Crystal; Symmetry; System; Functional; Lowest optical phonon frequency at Γ (imaginary shown as negative) [cm⁻¹]
InAl2N3; P3m1, No. 156; -; PBEsol; 60.22
Co2ZrGe2; I4/mmm, No. 139; +1.6% biaxial strain in (110), no Poisson relaxation; HSE06; 130.2
BSi2As; I-42d, No. 122; at a pressure of 4.5 GPa; PET-OMAD-S (machine-learned potential); 141.4
CsKPH; P3m1, No. 156; -; r2SCAN; 67.45
Nb10CoRh; C2/m; -1.5% biaxial strain in the (100) plane; PBEsol; 38.27
Ca2AuCuP2; P-6m2, No. 187; -0.5% equibiaxial strain in (10-10); HSE06; 77.40
ordered Zn2BiI0.5Br0.5; I-4, No. 82; -; PET-OMAD-S (machine-learned potential); 18.32
ordered PbSi0.25Ge0.75; P3m1, No. 156; at the lattice parameters of Sn4SiGe3; HSE06; 20.15